crystal	symmetry	system	functional	remark	result
GeSnO3	Pm-3m	-	HSE06	doubtful: two programs disagree under PBEsol	real refractive index (589 nm) 2.427
monoclinic C$_8$H$_{18}$As$_2$O$_4$	C2/m	at a pressure of 1 GPa	HSE06+D3	-	calculated band gap 5.49 eV
monoclinic Au$_2$InBi$_2$	P2$_1$/m	-	SevenNet-0 (machine-learned potential)	doubtful: it relaxed to a cell whose proportions differ from the given one's by over 8%	atomic volume 26.8 Å3/atom
Y2Cr3Al	R-3m	-	PET-OMat-S (machine-learned potential)	-	VRH shear modulus G 26.75 GPa; VRH-averaged elastic modulus E 70.29 GPa; c$_{11}$ 98.65 GPa; c$_{12}$ 68.38 GPa; c$_{13}$ 28.92 GPa; c$_{33}$ 118.4 GPa